Simulation summary

When the (11-22) hexagonal Mo2Mn3Si surface (space group P63/mmc, hexagonal) is calculated with r²SCAN, the surface energy γ is 2.24 J/m2.
When the (210) tetragonal NiFe2O4 surface (space group P4122, tetragonal) is calculated with r2SCAN+U, the surface energy γ is 1.59 J/m2.
We ran r²SCAN on the (11-20) rhombohedral Ba3ZnO4 surface (space group R-3c, rhombohedral) and found that its surface energy γ is 0.75 J/m2.
When the (311) cubic Laves phase ZrW2 surface is calculated with r²SCAN, the surface energy γ is 3.11 J/m2.